According to PBE, LaTaO4 (P2/c) has an effective mass of electrons of 1.74 m_0.

At the PBE level, trigonal SnSi$_5$C$_6$ (P3m1) shows an effective mass of electrons of 0.46 m_0.

According to PBEsol+D3(BJ), elpasolite Cs$_2$AgSbCl$_6$ has an effective mass of electrons of 0.35 m_0.

At the r²SCAN level, ScGa2AlO6 (R3) shows an effective mass of electrons of 0.39 m_0.

At the PBEsol level, orthorhombic Zn$_3$SeTe$_2$ (Imm2) shows an effective mass of electrons of 0.08 m_0.

According to r²SCAN, orthorhombic perovskite BaPbO$_3$ has an effective mass of electrons of 0.54 m_0.

At the PBE+D3(BJ) level, monoclinic NbS$_2$Cl$_2$ (C2/m) (-2.4% uniaxial strain along [001]) (remark: doubtful) shows an effective mass of electrons of 2.00 m_0.

At the SCAN level, MgCdZn2Si2O8 (C2) (-1.5% biaxial strain in the (010) plane) shows an effective mass of electrons of 0.36 m_0.

According to PBE, HfSnS4 (I212121) has an effective mass of electrons of 0.26 m_0.

According to r²SCAN, orthorhombic LiAlTi$_2$O$_6$ (Pmm2) (remark: doubtful) has an effective mass of electrons of 2.95 m_0.

According to PBE, monoclinic Ga$_5$AlN$_6$ (Cm) (-3.6% uniaxial strain along [010], other dimensions held) has an effective mass of electrons of 0.20 m_0.

At the r²SCAN level, tetragonal Ba$_2$AlTaO$_6$ (P4/mmm) (-2% biaxial strain in the (001) plane) (remark: doubtful) shows an effective mass of electrons of 0.42 m_0.

According to optB88-vdW, monoclinic BiSbS$_3$ (C2) (+1% biaxial strain in the (001) plane) has an effective mass of electrons of 0.32 m_0.

At the TASK level, rhombohedral KLaO$_2$ (R$\bar{3}$m) (+3.6% biaxial strain in the (10-10) plane) (remark: doubtful) shows an effective mass of electrons of 0.94 m_0.

According to RPBE, ZrTiO4 (P-4m2) (at 6 GPa) (remark: doubtful) has an effective mass of electrons of 1.01 m_0.

At the PBEsol level, In2GeSiO7 (Cm) shows an effective mass of electrons of 0.29 m_0.

According to rVV10, hexagonal ordered W$_{0.5}$Mo$_{0.5}$SeTe (P$\bar{6}$m2) (+1% biaxial strain in the (0001) plane) has an effective mass of electrons of 0.46 m_0.

According to PBEsol, rhombohedral Sc$_2$CS (R3m) has an effective mass of electrons of 1.53 m_0.

According to PBEsol, In2Ga3P2As3 (Imm2) (at 4 GPa) has an effective mass of electrons of 0.05 m_0.

According to LAK, orthorhombic ordered Al$_{0.75}$Ga$_{0.25}$Sb$_{0.5}$As$_{0.5}$ (Fmm2) (+1.6% biaxial strain in the (001) plane, other dimensions held) has an effective mass of electrons of 0.17 m_0.

According to PBEsol, orthorhombic SnSi$_2$Ge$_3$ (Imm2) (remark: doubtful: the gap is so narrow that the bands may be inverted) has an effective mass of electrons of 0.26 m_0.

At the PBEsol level, orthorhombic LiGaSTe (Aem2) (remark: doubtful) shows an effective mass of electrons of 0.31 m_0.

At the r²SCAN level, trigonal Ga$_2$AlN$_3$ (P3m1) (+3% biaxial strain in the (0001) plane) shows an effective mass of electrons of 0.20 m_0.

At the PBE+D3 level, tetragonal PbSrSn$_2$O$_6$ (I$\bar{4}$2m) shows an effective mass of electrons of 0.43 m_0.

According to PBE, Ga4Al2P3As3 (Cm) (+3% uniaxial strain along [010], other dimensions held) has an effective mass of electrons of 0.08 m_0.

At the WC level, cubic Tl$_3$TaSe$_4$ (I$\bar{4}$3m) shows an effective mass of electrons of 0.98 m_0.

At the PBE+D3(BJ) level, trigonal ordered ZnCl$_{1.5}$Br$_{0.5}$ (P3m1) shows an effective mass of electrons of 0.34 m_0.

According to LDA, monoclinic YNbO$_4$ (P2$_1$/c) (-1.5% biaxial strain in the (100) plane) (remark: doubtful) has an effective mass of electrons of 0.62 m_0.

At the r2SCAN+D3(BJ) level, In3GaSe4 (P3m1) (-1% uniaxial strain along [0001]) shows an effective mass of electrons of 0.11 m_0.

According to SCAN, a 2D sheet of SnCdSe$_2$ has an effective mass of electrons of 0.32 m_0.

According to PBEsol, GeSi4 (R-3m) has an effective mass of electrons of 0.26 m_0.

According to PBEsol, orthorhombic Mg$_3$SeTe$_2$ (Imm2) has an effective mass of electrons of 0.17 m_0.